Calculated properties

At the SevenNet-0 (machine-learned potential) level, ReSTe (F-43m) (biaxial ε∥ = -0.75%, (001) plane) shows an E(ε) − E(0) of 0.402 meV atom⁻¹ and a direction-averaged in-plane stress σip (positive for tension) of -0.372 GPa. At the GFN1-xTB (tight binding) level, wurtzite GaAs (P63mc) (biaxially strained by +3% in the (0001) plane, cell otherwise fixed) shows an E(ε) − E(0) of 17.13 meV atom⁻¹ and a direction-averaged in-plane stress σip (positive for tension) of 3.534 GPa. According to DFT-PBE, macedonite (PbTiO3) (uniaxially strained by +1.6% along [110]) (remark: doubtful: it relaxed to a cell whose proportions differ from the given one's by over 8%) has an E(ε) − E(0) of 1.794 meV atom⁻¹ and a tension-positive uniaxial stress of 2.543 GPa. At the PET-OMAD-S (machine-learned potential) level, InGa3O6 (R3) (-1.2% uniaxial strain along [0001]) shows an E(ε) − E(0) of 0.949 meV atom⁻¹ and a tension-positive uniaxial stress of -2.590 GPa. According to DFT-PBEsol, Ge2SnSiO8 (P1) (biaxial ε∥ = -2.25%, (001) plane) has an E(ε) − E(0) of 2.836 meV atom⁻¹ and a direction-averaged in-plane stress σip (positive for tension) of -1.193 GPa. According to PET-OMAD-S+D3(BJ) (machine-learned potential), MgZn3Sn2Si2N8 (C2) (uniaxially strained by +2.4% along [100]) has an E(ε) − E(0) of 3.719 meV atom⁻¹ and a tension-positive uniaxial stress of 4.200 GPa. According to PET-OMat-S (machine-learned potential), A-site-ordered perovskite CaCu3Ti4O12 (biaxial ε∥ = -0.75%, (111) plane) has an E(ε) − E(0) of 1.268 meV atom⁻¹ and a direction-averaged in-plane stress σip (positive for tension) of -2.654 GPa. At the rigid-ion Morse (force field) level, NiAs-type BaO (biaxially strained by +1% in the (0001) plane, cell otherwise fixed) shows an E(ε) − E(0) of 1.566 meV atom⁻¹ and a direction-averaged in-plane stress σip (positive for tension) of 1.173 GPa. At the PBE+U level, Ca3ZnF8 (Cmmm) (biaxially strained by -3.6% in the (100) plane, cell otherwise fixed) (remark: doubtful: it includes the strain energy of another functional's geometry) shows an E(ε) − E(0) of 42.48 meV atom⁻¹. At the PET-OMAD-S (machine-learned potential) level, Hf4TiN5 (C2/m) (+3% shear deformation between [010] and [001]) shows an E(ε) − E(0) of 6.195 meV atom⁻¹ and a shear stress σs of 5.964 GPa. At the DFT-r2SCAN level, TaNbAsP (Cm) (uniaxial ε_[010] = +2.4%, ε⊥ = 0) shows an E(ε) − E(0) of 8.707 meV atom⁻¹ and a tension-positive uniaxial stress of 7.088 GPa. According to GFN1-xTB (tight binding), rock-salt AgCl (Fm-3m) (biaxial ε∥ = +1%, (001) plane) has an E(ε) − E(0) of 1.449 meV atom⁻¹ and a direction-averaged in-plane stress σip (positive for tension) of 1.034 GPa. According to GFN1-xTB (tight binding), Ge5Si (P-3m1) (biaxial ε∥ = -3%, (0001) plane) has an E(ε) − E(0) of 20.70 meV atom⁻¹ and a direction-averaged in-plane stress σip (positive for tension) of -4.856 GPa. According to PET-MAD-S 1.6 (machine-learned potential), B1 MgS (+5.4% shear deformation between [001] and [110]) has an E(ε) − E(0) of 9.001 meV atom⁻¹ and a shear stress σs of 3.047 GPa. According to PET-OMAD-S (machine-learned potential), PdCu5 (C2/m) (biaxial ε∥ = +1.6%, (010) plane) has an E(ε) − E(0) of 4.574 meV atom⁻¹ and a direction-averaged in-plane stress σip (positive for tension) of 3.802 GPa. According to GFN1-xTB (tight binding), CuAu-ordered Ga2PAs (biaxial ε∥ = +1%, (001) plane) has an E(ε) − E(0) of 1.337 meV atom⁻¹ and a direction-averaged in-plane stress σip (positive for tension) of 0.917 GPa.